Simulation summary

r2SCAN+rVV10 run on α-cristobalite SiO2(101) surface with 4.9 single silanol groups per nm², band of the O-H stretch of OH bonded to Hf and Si (one mode per cell) at the reacting site before the step O-Hf(OMe)3* → O-HfH(OMe)2* + H2C=O (earlier: Hf(OMe)4 monomer binds at O-H and loses OMe as MeOH), 1.6 nm² surface cell (remark: such values missed their lab check in r2SCAN+rVV10) finished: wave number (harmonic) = 3684 cm^-1, Morse-corrected vibrational frequency = 3491 cm^-1, harmonic wavenumber with deuterium substituted for hydrogen = 2681 cm^-1